First-principles data

SevenNet-0 (machine-learned potential) run on NaH (Fm-3m), +1% biaxial strain in the (001) plane finished: energy relative to the unstrained cell = 0.337 meV/atom, mean in-plane stress, positive in tension = 0.379 GPa
PET-OMAD-S+D3(BJ) (machine-learned potential) run on hafnium zirconium sulfide (Hf2ZrS6) (P-3m1, #164), -2.25% biaxial strain in the (0001) plane finished: energy relative to the unstrained cell = 10.64 meV/atom, mean in-plane stress, positive in tension = -3.853 GPa
DFT-LDA run on BInN2 (Cm, #8), +2% uniaxial strain along [010] finished: energy relative to the unstrained cell = 6.632 meV/atom, uniaxial stress, positive in tension = 9.512 GPa
DFT-LDA run on Pb3Se2Te (C2/m, #12), +1% biaxial strain in the (001) plane finished: energy relative to the unstrained cell = 1.591 meV/atom, mean in-plane stress, positive in tension = 0.863 GPa